When Ag2Mg5Cd3I12Br6 (P321, #150) is calculated with r2SCAN+rVV10, the calculated density is 5.06 g cm⁻³ and the atomization energy per atom is 2.65 eV per atom.

When Zr2Al5Si (C2/m, #12) is calculated with r²SCAN, the calculated density is 4.21 g cm⁻³, the formation energy with respect to competing phases is 6 meV per atom, the atomization energy per atom is 4.77 eV per atom and the Fermi-level density of states is 0.19 per eV per atom.

When Pb2LaAl3O8 (Pn-3m, #224) is calculated with r²SCAN, the calculated density is 5.73 g cm⁻³, the formation energy with respect to competing phases is 13 meV per atom and the atomization energy per atom is 5.89 eV per atom.

When Ca4YN3 (R-3m, #166) is calculated with r²SCAN, the calculated density is 2.83 g cm⁻³, the formation energy with respect to competing phases is 9 meV per atom, the atomization energy per atom is 4.51 eV per atom and the Fermi-level density of states is 0.19 per eV per atom.